{"compound": "AgBr3", "space_group": "R-3m", "system": "(11-20) surface, 6.3 Å film", "method": "r2SCAN meta-GGA", "calculated band gap [eV]": 1.0}
{"compound": "LaHfAu2Ga2", "space_group": "P-6m2", "system": "(11-20) surface, 8.9 Å film", "method": "HSE12s", "calculated band gap [eV]": 0.0}
{"compound": "ordered CdSiP₁.₅As₀.₅", "space_group": "No. 5", "method": "GLLB-SC", "calculated band gap [eV]": 2.3}
{"compound": "BaS", "space_group": "P63/mmc", "method": "MS-B86bl", "calculated band gap [eV]": 2.4, "experiment": "BaS (rock salt, Fm-3m): band gap 3.78 eV (indirect)"}
{"compound": "ThZn₄", "space_group": "No. 139", "method": "HSEsol", "calculated band gap [eV]": 0.0}
{"compound": "Rb2SrZn2Se3S", "space_group": "Cm", "method": "DFT-LDA", "calculated band gap [eV]": 1.4}
{"compound": "ordered HgSe₀.₅Te₀.₅(100)", "space_group": "No. 31", "system": "13.4 Å film", "method": "HSE06 hybrid DFT", "calculated band gap [eV]": 1.0}
{"compound": "CdHgZnSe3", "space_group": "Cm", "system": "(010) surface, 6.3 Å film", "method": "HISS", "calculated band gap [eV]": 2.5}
{"compound": "Pd₃Cu", "space_group": "No. 221", "method": "HISS", "calculated band gap [eV]": 0.0}
{"compound": "Ba3Sr2Ca", "space_group": "Cmmm", "method": "HSE06 hybrid DFT", "calculated band gap [eV]": 0.0}
{"compound": "ordered CoSeBr₀.₂₅Cl₀.₇₅", "space_group": "No. 1", "method": "HSE06 hybrid DFT", "calculated band gap [eV]": 2.1}
{"compound": "Rb₂KV₃Cl₁₈", "space_group": "No. 44", "method": "r2SCAN meta-GGA", "calculated band gap [eV]": 1.0}
{"compound": "ScCo₄Sn₂Ge₄(001)", "space_group": "No. 121", "system": "12.4 Å film", "method": "HSEsol", "calculated band gap [eV]": 0.0}
{"compound": "La₃PSe₂(010)", "space_group": "No. 12", "system": "6.4 Å film", "method": "HSE12s", "calculated band gap [eV]": 0.0}
{"compound": "ordered TaSi₁.₅Ge₀.₅", "space_group": "No. 38", "method": "HSE06 hybrid DFT", "calculated band gap [eV]": 0.0, "experiment": "TaSi1.5Ge0.5 (alloy): band gap 0 eV (metallic, no gap)"}
{"compound": "MgTiCuIn", "system": "(110) film, about 11 Å thick, with Ga for the outermost In", "method": "HSEsol", "calculated band gap [eV]": 0.0}
{"compound": "Zr₂Co₂Al(100)", "space_group": "No. 127", "system": "13.7 Å film", "method": "r2SCAN+rVV10", "calculated band gap [eV]": 0.0}
{"compound": "BaPd₂Sb₂(100)", "space_group": "No. 129", "system": "9.4 Å film", "method": "HSE06 hybrid DFT", "calculated band gap [eV]": 0.0}
{"compound": "NaBC(112̄0)", "space_group": "No. 194", "system": "5.6 Å film", "method": "HISS", "calculated band gap [eV]": 1.9}
{"compound": "CaNiRuGe₂", "space_group": "No. 119", "method": "DFT (PBEsol)", "calculated band gap [eV]": 0.0}
{"compound": "Cd₂OSe(100)", "space_group": "No. 62", "system": "6.0 Å film", "method": "HSE06 hybrid DFT", "calculated band gap [eV]": 1.3}
{"compound": "Ag₂In₅Sn(010)", "space_group": "No. 8", "system": "6.4 Å film", "method": "HSEsol", "calculated band gap [eV]": 0.0}
{"compound": "InS2", "space_group": "C2/m", "method": "HSE06+D3(BJ)", "calculated band gap [eV]": 1.7}
{"compound": "Pd₂AgSn(110)", "space_group": "No. 225", "system": "6.8 Å film", "method": "DFT (PBEsol)", "calculated band gap [eV]": 0.0}